[r²SCAN] LaAg2 (Imma): density = 8.04 g/cm³, energy above competing phases = -35 meV/atom, cohesive energy = 3.52 eV/atom, states at Fermi level = 0.80 per eV per atom
[r²SCAN] lithium rhodium fluoride LiRhF4 (P21/c): density = 4.70 g/cm³, energy above competing phases = 13 meV/atom, cohesive energy = 4.02 eV/atom